Computed values

r²SCAN gives Co5 Ge3 Zn1 [No. 193] an average volume per atom of 11.8 Å^3/atom.
r2SCAN+rVV10 predicts that C13H8ClCuN5O [No. 11] has an average volume per atom of 10.0 Å^3/atom.
r²SCAN predicts that HfCuZn2 [Cmcm] has an average volume per atom of 15.1 Å^3/atom.
r²SCAN gives Ba3 Ga2 Ni4 [No. 12] an average volume per atom of 23.4 Å^3/atom.
r²SCAN predicts that Li5V2N5 [C2/m] has an average volume per atom of 9.8 Å^3/atom.
r2SCAN+U gives O4 Rb1 Sr1 U1 [No. 107] an average volume per atom of 17.9 Å^3/atom.
r²SCAN gives Ru1 Si1 V6 [No. 200] an average volume per atom of 13.1 Å^3/atom.
r2SCAN+rVV10 predicts that Ac2 Ag1 Cs1 S4 [No. 63] has an average volume per atom of 30.2 Å^3/atom.